{"compound": "Y3Fe7Si2", "space_group": "C2/m, no. 12", "system": "neutral iron on the yttrium site (16-fold site), supercell of 36 atoms", "method": "DFT-PBEsol", "density of states within about 0.4 eV of the Fermi level [states/eV per atom]": 0.837, "spin polarisation near the Fermi level [%]": -25.90, "net spin moment of the cell [μB]": 35.56, "largest spin moment on one atom [μB]": 2.992}
{"compound": "HfZr2S3Se3", "space_group": "R3", "system": "sheet, 1 layer", "method": "r²SCAN+D3(BJ)", "formation energy [eV per atom]": -1.64}